Calculated properties

crystal, space group, functional, result, lab value
Br6 In1 Li2 Y1, R3, r2SCAN+rVV10 shifted to the HSE06 gap, n(0) 1.97; optical permittivity ε_opt 3.90; real part of the complex refractive index at 589 nm 2.05; birefringence Δn at long wavelengths 0.023; Δn(589 nm) 0.023; V-number 18, -
C5H8BrCuF2NO2, P2_1/m, r2SCAN+rVV10 shifted to the HSE06 gap, n(0) 1.66; optical permittivity ε_opt 2.76; real part of the complex refractive index at 589 nm 1.69; birefringence Δn at long wavelengths 0.284; Δn(589 nm) 0.307; V-number 35, -
Eu1 N2 Si1, I-42d, r2SCAN shifted to the HSE06 gap, n(0) 2.38; optical permittivity ε_opt 5.65; real part of the complex refractive index at 589 nm 2.57; birefringence Δn at long wavelengths 0.093; Δn(589 nm) 0.132; V-number 5.5, -
VO2, C2/c, r2SCAN+U shifted to the HSE06 gap, n(0) 2.41; optical permittivity ε_opt 5.82; real part of the complex refractive index at 589 nm 2.64; birefringence Δn at long wavelengths 0.123; Δn(589 nm) 0.196; absorption threshold for vertical transitions at α = 1 μm⁻¹ 2.48 eV, "VO2 (P21/c): refractive index = 2.51 (at 630 nm), electronic permittivity = 9.7"
C18H12Cl2N2O, P-1, r2SCAN+rVV10 shifted to the HSE06 gap, n(0) 1.92; optical permittivity ε_opt 3.68; real part of the complex refractive index at 589 nm 2.03; birefringence Δn at long wavelengths 0.519; Δn(589 nm) 0.659; V-number 8.3, -
La2 O9 Tc2, P-1, r2SCAN shifted to the HSE06 gap, n(0) 2.89; optical permittivity ε_opt 8.36; real part of the complex refractive index at 589 nm 2.07; birefringence Δn at long wavelengths 1.076; Δn(589 nm) 0.989; absorption threshold for vertical transitions at α = 1 μm⁻¹ 1.01 eV, -
Ca1 Mg3 N6 Ta2, C2/m, r2SCAN shifted to the HSE06 gap, n(0) 2.65; optical permittivity ε_opt 7.02; real part of the complex refractive index at 589 nm 2.89; birefringence Δn at long wavelengths 0.244; Δn(589 nm) 0.377; absorption threshold for vertical transitions at α = 1 μm⁻¹ 2.45 eV, -
F5 Ga1 In2, C2/c, r2SCAN+rVV10 shifted to the HSE06 gap, n(0) 1.98; optical permittivity ε_opt 3.93; real part of the complex refractive index at 589 nm 2.12; birefringence Δn at long wavelengths 0.202; Δn(589 nm) 0.308; V-number 8.8, -
Cr1 Cs1 Se3 Zn1, P2_1/m, r2SCAN+rVV10 shifted to the HSE06 gap, n(0) 2.56; optical permittivity ε_opt 6.53; real part of the complex refractive index at 589 nm 3.12; birefringence Δn at long wavelengths 0.237; Δn(589 nm) 0.722; absorption threshold for vertical transitions at α = 1 μm⁻¹ 1.93 eV, -
Li4 O18, P2_1/c, r2SCAN shifted to the HSE06 gap, n(0) 2.17; optical permittivity ε_opt 4.71; real part of the complex refractive index at 589 nm 0.62; birefringence Δn at long wavelengths 0.374; Δn(589 nm) 0.271; absorption threshold for vertical transitions at α = 1 μm⁻¹ 1.05 eV, -
Br8 Fe2 Tl1, C2/m, r2SCAN+U+rVV10 shifted to the HSE06 gap, n(0) 2.38; optical permittivity ε_opt 5.65; real part of the complex refractive index at 589 nm 2.16; birefringence Δn at long wavelengths 0.448; Δn(589 nm) 0.398; absorption threshold for vertical transitions at α = 1 μm⁻¹ 0.89 eV, -
Ba1 F6 Pt1, R-3, r2SCAN shifted to the HSE06 gap, n(0) 1.67; optical permittivity ε_opt 2.80; real part of the complex refractive index at 589 nm 1.69; birefringence Δn at long wavelengths 0.053; Δn(589 nm) 0.056; V-number 51, -